{"formula": "NaAg3HfS4", "sg": "P-43m", "xc": "rev-vdW-DF2", "E_f [eV per atom]": -0.8}
{"formula": "TiAu4", "sg": "I4/m", "xc": "PET-OMat-S (machine-learned potential)", "E_f [eV per atom]": -0.3}
{"formula": "WRu2Ir", "sg": "P4/mmm", "xc": "PBEsol", "E_f [eV per atom]": -0.2}
{"formula": "Ag5Si", "sg": "P-62m", "xc": "PBEsol", "E_f [eV per atom]": 0.1}
{"formula": "Rb2PdCl3Br", "sg": "Amm2", "xc": "LDA", "remark": "doubtful: it includes the strain energy of another functional's geometry", "E_f [eV per atom]": -1.5}
{"formula": "Mn2IrIn", "sg": "F-43m", "xc": "HSE06", "remark": "not the ground state", "E_f [eV per atom]": -0.3}
{"formula": "InAg6Al", "sg": "P4/mmm", "xc": "PBEsol", "E_f [eV per atom]": -0.1}
{"formula": "MgCd2Se2Te", "sg": "Cmc21", "xc": "r2SCAN", "E_f [eV per atom]": -0.9}